Computed values

According to DD-PBE0 on HSE06 geometries, the (Mn(Ga) + Zn(Ga)) complex in wurtzite gallium mononitride (charge +1, spin 1, about Cs symmetry, nucleus: N with 1 Mn at 1.75 Å, 2 Ga at 2.02 Å and 1 Zn at 2.18 Å, 1.75 Å from the atom with the most spin) has an isotropic part of the nitrogen-14 hyperfine tensor of -2.36 MHz, a ¹⁴N dipolar HFCC A_dip (A∥ = A_iso + 2A_dip) of -2.17 MHz, a ¹⁴N quadrupole coupling constant e²qQ/h of 1.10 MHz and a local spin population from Voronoi analysis of -0.031 electrons.

At the PBEsol on HSE06 geometries level, Mg on Zr's site next to a vacancy of O in monoclinic ZrO2 in P21/c (charge +1, spin 1/2, on the O site with 3 Zr at a mean 2.09 Å, about C1 symmetry, nucleus: Zr with 7 O at 2.05 to 2.31 Å, 2.31 Å from the atom with the most spin) (remark: this charge is never the stable one) shows a ⁹¹Zr quadrupole coupling constant CQ of -29.7 MHz and a local spin population from Voronoi analysis of -0.009 electrons.

According to r²SCAN, a Ga vacancy near the interface of pseudomorphic Al0.25Ga0.75N on GaN(0001) (1.0 Å into the GaN from interface 1, the Ga face, (0001), of GaN against Al0.25Ga0.75N, at a site bonded to 4 N, Fermi level at the VBM of GaN, against α-Ga) (remark: one site in one model; not checked against measurements) has a defect formation energy E_f for q = 0 of 7.42 eV, a defect formation energy E_f for q = -1 of 8.36 eV, a defect formation energy E_f for q = -2 of 9.69 eV and a defect formation energy E_f for q = -3 of 11.43 eV.

According to r²SCAN ΔSCF on r²SCAN+rVV10 geometries, an O atom (in CO; bonded to C) of the adsorbed product of the step Ru(dmbd)(CO)3 → Ru(dmbd)(CO)2* + CO* (dmbd = 2,3-dimethylbutadiene) on O-covered Pt(111) (0.25 ML, fcc sites, 2×2) (adsorbate coverage of 0.94 per nm²) (remark: its lab check passed, but had no case like this; the program warned about the relaxation's electronic state; the product may have lower forms) has an EB(O 1s) (EF = 0, calibrated to one experimental line) of 532.80 eV.

At the HSE06 level, W on Al's site in GaAlSb2 in P-4m2 (an ordered alloy) (remark: spin-orbit coupling matters here, and is left out; less sure for a partly filled d or f shell; a charge may not be stable) shows an acceptor level (-1/0) above Ev of 1.04 eV and an acceptor level (-1/0) below Ec of 0.06 eV.

According to r²SCAN on HSE06 geometries, the (N(O) + Sr(Hf)) complex in baddeleyite-type hafnium(IV) oxide (charge +2, spin 1/2, on the O site with 3 Hf at a mean 2.08 Å, about C1 symmetry, nucleus: O with 4 Hf at 2.09 to 2.28 Å, 2.43 Å from the atom with the most spin) has an e²qQ/h for ¹⁷O of -0.96 MHz and a local spin population from Voronoi analysis of 0.019 electrons.

According to rev-vdW-DF2 with HSE06 band edges, interstitial Cu in Al4Sb3As in P-43m (an ordered alloy, with the pure elements as reservoirs) (remark: a lower state may be missing; not checked against measurements) has a formation energy ΔEf with the Fermi level at the center of the bandgap of 1.14 eV and an energetically most favorable charge state, Fermi level halfway between VBM and CBM of 1 e.

According to HSE06, interstitial O next to interstitial O in β-Si3N4 in P63/m (net spin 1 μB at charge -1 and 0 μB at charge -2) (remark: such values missed their lab check) has a Franck–Condon shift dFC in charge state -1, from the geometry of charge state -2 of 1.55 eV, a dimensionless Huang–Rhys coupling constant S for the defect relaxing in charge state -1 from its charge -2 geometry of 37, an effective phonon energy at charge -1, -1/-2 configuration coordinate of 37 meV, a Franck–Condon shift dFC in charge state -2, from the geometry of charge state -1 of 1.49 eV, a dimensionless Huang–Rhys coupling constant S for the defect relaxing in charge state -2 from its charge -1 geometry of 33 and an effective phonon energy at charge -2, -1/-2 configuration coordinate of 41 meV.

According to one-shot HSE06 on r²SCAN+rVV10 orbitals and geometries, a Pca2_1 HfO₂ (010) slab in vacuum (6 cation layers) (polar axis c, 2×1 cell, bare, doped with 2 Gd for Hf and 1 O vacancy per 53 Å² cell, dopants in the outermost cation layer at the face with the higher vacuum level before doping) (remark: not checked against measurements; the k-mesh can miss a band edge; 4f levels left out) has an IE on the side of the slab with the higher vacuum level before doping of 7.02 eV, an ionisation potential at the surface with the lower vacuum level before doping of 8.89 eV, an EA of the face with the higher vacuum level before doping of 2.34 eV, an electron affinity at the face with the lower pre-doping vacuum level of 4.21 eV and a theoretical band gap (counting any surface states) of 4.68 eV.

According to r²SCAN+rVV10, polar Pca2₁ HfO₂ with cation-site La and anion-site H fractions of 6.25% and 3.12% respectively (zero stress, one Hf₃₀La₂O₆₂H₂ special quasirandom structure (SQS)) (remark: not checked against measurements) has a mean optical dielectric constant of 4.74.

According to HSE06, Y on Al's site next to interstitial N in wurtzite AlN in P63mc (charge 0, spin 1/2, about Cs symmetry, nucleus: Y with 6 N at 2.16 to 2.86 Å, part of the defect, 2.28 Å from the atom with the most spin) (remark: the isotropic part lacks core polarization) has an isotropic hyperfine constant a of yttrium-89 of 8.97 MHz and an axial component b of the ⁸⁹Y hyperfine tensor (where A∥ = a + 2b) of -6.55 MHz.

At the optB88-vdW//rev-vdW-DF2 level, the reaction Ni(CH2CHCH2)(Cp)* → Ni(CH2CHCH)(Cp)* + H* on Ni/Si-terminated NiSi(111) precovered with 3.5 CH3 per nm² (surface cell area 1.16 nm²) (remark: the same calculation in rev-vdW-DF2 missed its lab check on clean surfaces' barriers; the layer rearranges into a higher form than its reference, and a lower one may exist; DFT didn't follow the whole path) shows a TS energy vs. gas-phase reactant of -0.38 eV.

At the HSE06 level, Ag on B's site in Al7BN8 in Cm (an ordered alloy) shows a zero-phonon line for electron capture in charge state -1 of 3.12 eV, a Franck–Condon shift for electron capture at charge -1 of 0.65 eV, an average vibrational quantum for electron capture by a centre of charge -1 of 78 meV, a lower bound to the Huang-Rhys S factor for electron capture at a centre in charge state -1 of 8.4, a classical barrier for nonradiative electron capture in the -1 charge state of 2.34 eV and a vertical emission energy for radiative electron capture by the -1 state of 2.47 eV.

At the r²SCAN ΔSCF on r²SCAN+rVV10 geometries level, a C atom (in C5H9N2, which has no bond to the surface; bonded to 3 H and N; C-N 1.46 Å) of reacted 1,3-dimethylimidazol-2-ylidene (turned into C5H9N2 (with H from the slab, with no bond to the surface)) on amorphous SiO2 with 2.1 OSiMe3 and 2.1 OH per nm² (coverage 0.69 per nm²) (remark: not checked against measurements; one small patch, and a learned potential made the glass; the surface is metastable, as it has a lower form; other products may be lower) shows a core-level C 1s binding-energy shift (relative to C bonded to 3 H and N in gaseous IMe) of 0.01 eV, an initial-state part of the C 1s shift (relative to C bonded to 3 H and N in gaseous IMe) of 0.97 eV and a final-state (screening) part of the C 1s shift (relative to C bonded to 3 H and N in gaseous IMe) of -0.96 eV.

At the RPBE on r²SCAN+rVV10 geometries level, a short-circuited Mo(110)/Hf₀.₅Zr₀.₅O₂(001)/Mo(110) capacitor with a polar Pca2_1 film (8 cation planes thick, ordered alloy, bcc Mo strained to fit the film, single domain, polarization counted from cubic fluorite, with In in place of all the outermost cations and 1/2 O removed for each outermost cation at its top interface) (remark: not checked against measurements; an interface reacted) shows a ΦBn(P↑) − ΦBn(P↓), averaged over both interfaces of -0.32 eV and an energy asymmetry between the polar states, E(Pup) − E(P_down) of -1.02 J m⁻².

According to HSE06-D3(BJ)//r²SCAN+rVV10, the etch step CF3I(g) → CF3 (on 1 O) + I (on 2 Ga), with the surface's Ga-O formed, and Ga-O and Ga-O parted (CF3I breaking its C-I bond) on bare β-Ga2O3(010) (1.37 nm² cell) (remark: its electronic state is in doubt; the surface is metastable, as it has a lower form) has a theoretical HOMO–LUMO gap of the thin slab at the transition state, including surface states of 1.11 eV.

According to r²SCAN+rVV10, a gain peak (mostly the C-O stretch of O bonded to C and W; the higher in wavenumber of 2 such) in the infrared difference spectrum (after less before, reacting groups only, field normal to the surface, 20 cm-1 line width) of the step Ru(dmbd)(CO)3 → Ru(dmbd)(CO)2* + CO* (dmbd = 2,3-dimethylbutadiene) on pristine W(110) (cell area 1.1 nm²) (remark: such values missed their lab check in r2SCAN+rVV10; the product may have lower forms) has a harmonic wavenumber of 1446 cm-1.

At the PBEsol level, the band of the rock of CH3 bonded to Al (the lower in wavenumber of 2 such; one mode per cell) at the reacting site after the step AlMe2(OiPr) → AlMe(OiPr)* + Me* on pristine Ru(0001) (cell area 1.0 nm²) (remark: not checked against measurements; the product may have lower forms) shows an IIR per cell (E ⊥ surface) of 0.2 km/mol.

According to r²SCAN on HSE06 geometries, Os(Ge) in tetragonal germanium(IV) oxide (charge +1, spin 3/2, about D2h symmetry, nucleus: O with 2 Ge at 1.89 Å and 1 Os at 1.94 Å, 1.94 Å from the atom with the most spin, mean of 2 alike) (remark: the ground state is unsure; in a test radical the isotropic part was over 25% off the all-electron value) has a ¹⁷O A_iso of -3.72 MHz and an anisotropic ¹⁷O hyperfine coupling constant b (A∥ = a + 2b) of -3.97 MHz.

According to HSE06 on r²SCAN geometries, a Zn atom (bonded to 4 O; 2.95 Å from the defect) at an O vacancy with one H 2.9 Å away (charge -1; as H on metal; the missing O was bonded to 1 Ga and 3 Zn; the metals nearest to the vacant site are Zn at 1.7 Å, Ga at 1.7 Å, Zn at 1.7 Å, Zn at 2.6 Å and Zn at 2.9 Å) in amorphous oxide with a metal composition of In:Ga:Zn = 1:3:6 (remark: such values missed their lab check; a learned potential made the glass; metals trap two of the electrons, and in HSE06 such forms are almost never as stable as charge +1) has a ⁶⁷Zn NQCC (C_Q) of -15.7 MHz.

At the DD-PBE0 on r²SCAN geometries level, an interstitial Ni in fluorinated silica glass (SiOF) containing 7% F (net charge +1, Fermi energy at midgap, cell average over ground-state sites) (remark: not checked against measurements; the glass is a bond-switching model) shows a solution energy relative to a free nickel atom of -1.99 eV.

According to r²SCAN, interstitial H near the interface of amorphous La2O3 on amorphous HfO2 (3.8 Å into the amorphous HfO2 from interface 1, bonded to 1 O at charge +1, bonded to 2 Hf + 2 La at charge -1, Fermi level at the VBM of amorphous La2O3, against H2 molecules) (remark: one site in one model; not checked against measurements) has a defect formation energy E_f for q = 0 of 2.49 eV.

At the r²SCAN on an unrelaxed geometry taken from a crystal level, gaseous BiNi(thd)2(hfac)3 (from the P1̄ structure with 2 formula units per primitive unit cell, ordered representation of a disordered crystal) shows a S = 0 − S = 1 energy difference of 178 kJ/mol.

According to optB86b-vdW, a bilayer of GaSe-type Ga2SSe (Se-Ga-Ga-S from the bottom) on GaSe sliding from AbbA BccB to AbbA CaaC stacking (sites lettered from the bottom, anions in capitals, strained to a common lattice) (remark: not checked against measurements) has a lattice constant of 3.727 Å, a change in the electrostatic potential jump, upper minus lower vacuum of 48.0 mV and a switchable P_2D (half the absolute change in vertical dipole per area) of 0.212 pC/m.